Calculated properties

VFe2Zn [Fm-3m] | DFT (r2SCAN) | Bader partial charge averaged over V sites: 0.80 e | Bader partial charge averaged over Fe sites: -0.28 e | Bader partial charge averaged over Zn sites: -0.25 e
Cs2S2O3·H2O [C2/m] | DFT (r2SCAN) | bulk modulus B: 20 GPa